Calculated properties

According to r2SCAN, a neutral Sr-on-I antisite in KSrBrI2 [Cmcm] (30-atom cell) has a largest shift of a host atom of 0.590 Å. According to r2SCAN, a neutral O interstitial in Ga3N2P [R3] (24-atom cell) has a largest shift of a host atom of 0.463 Å. At the r2SCAN level, a neutral Al self-interstitial in In2AlAsSb2 [I-4m2] (30-atom cell) shows a largest shift of a host atom of 0.305 Å. At the r2SCAN level, a neutral K interstitial in KSnBr3 [Cmcm] (30-atom cell) shows a largest shift of a host atom of 0.477 Å.